First-principles data

With SG4, we obtain for ordered Hg0.5Cd0.5S0.5Te0.5 in R3m (biaxial ε∥ = +1%, (0001) plane) an energy relative to the unstrained structure of 1.234 meV/atom and a ⟨σ∥⟩ (tension positive) of 0.739 GPa. Calculations on ordered In0.75Al0.25P0.75As0.25 in P3m1 (biaxial ε∥ = -2.25%, (0001) plane) with GFN1-xTB (tight binding) yield an energy relative to the unstrained structure of 9.628 meV/atom and a ⟨σ∥⟩ (tension positive) of -2.737 GPa. Calculations on Sc2Te3 in Fddd (+1% biaxial strain in the (100) plane) with vdW-DF2 yield an energy relative to the unstrained structure of 1.215 meV/atom and a ⟨σ∥⟩ (tension positive) of 0.655 GPa. With PET-OMat-S (machine-learned potential), we obtain for Fe6Cu3PdNi2 in P4/mmm (biaxial ε∥ = -1.5%, (001) plane) an energy relative to the unstrained structure of 3.444 meV/atom and a ⟨σ∥⟩ (tension positive) of -3.118 GPa.